Simulation summary

## Ir(hfac)(CO)2 adsorbed on Ir(111) precovered with 23.0 B per nm², 1.61 nm² cell, hfac: hexafluoroacetylacetonate
rev-vdW-DF2 results
remark: the surface itself rearranges; the layer rearranges into a higher form than its reference, and a lower one may exist; the layer has a lower arrangement that the search missed; the search may have missed a lower arrangement of the layer
length of the longest C-C bond within the adsorbed species: 1.54 Å
longest C–F bond in the adsorbed species: 1.36 Å